Calculated properties

Q: What does r2SCAN give for the Os/6H-SiC(0001) interface?
A: The interface energy is 2.00 J/m².

Q: What does r2SCAN give for the ScRe2/4H-SiC(0001) interface?
A: The interface energy is 0.70 J/m².